Calculated properties

LDA predicts that rhombohedral ordered Ge1.5Si1.5N4 (R3) ((0001) biaxial strain, ε = +0.8%) has an electron effective mass of 0.40 m₀.
r²SCAN gives orthorhombic Pb4SSeTe2 (Pmm2) ((010) biaxial strain, ε = +0.8%) (remark: doubtful) an electron effective mass of 0.16 m₀.
r²SCAN predicts that monoclinic Ta3VN4O4 (Cm) (at the lattice parameters of Ta3NbN4O4) has an electron effective mass of 1.13 m₀.
LDA (VWN) gives tetragonal LiScO2 (I41/amd) an electron effective mass of 0.67 m₀.
GGA-PBEsol gives ScAlN2 (P3m1) (remark: doubtful) an electron effective mass of 0.80 m₀.
r2SCAN+SOC gives monoclinic Hg2ZnTe3 (C2) (uniaxial strain ∥ [100]: +1%) an electron effective mass of 0.24 m₀.
PBE+D3(BJ) predicts that monoclinic Cd4S2SeTe (Pm) (remark: doubtful: the gap is so narrow that the bands may be inverted) has an electron effective mass of 0.07 m₀.
mBJ gives orthorhombic ordered PbS0.2Se0.8 (Immm) (+3.6% strain along [001], no Poisson relaxation) an electron effective mass of 0.20 m₀.